DFT results

## bare W(110), tricarbonyl(trimethylenemethane)ruthenium adsorbed on a full inhibitor layer of 3-hexyne (bound by hexyne → C6H9* + ½ H2; 3.4 per nm²), less one molecule per cell,, 1.48 nm² cell
r²SCAN+rVV10 results
minimum interatomic distance between C of the adsorbed molecule and W of the substrate surface: 2.29 angstrom
Ru height of the precursor above the pristine layer's top heavy atom: 0.4 angstrom
net Bader charge of the adsorbed molecule: -1.32 e